Hf$_{2}$STe$_{3}$ (C2/m), free-standing 2D crystal, number of layers: 1
functional: rVV10
cleavage energy: 0.32 J/m2

NiPSe$_{3}$ (nickel phosphorus triselenide) (C2/m), free-standing 2D crystal, N = 2 layers
functional: r2SCAN+rVV10
remark: not the ground state
cleavage energy: 0.30 J/m2

ScOCl (scandium oxychloride) (Pmmn), free-standing 2D crystal, N = 3 layers
functional: rVV10
cleavage energy: 0.26 J/m2

BiSBr (bismuth sulfide bromide) (P2$_{1}$/m), free-standing 2D crystal, number of layers: 1
functional: PET-OMat-S+D3(BJ) (machine-learned potential)
cleavage energy: 0.23 J/m2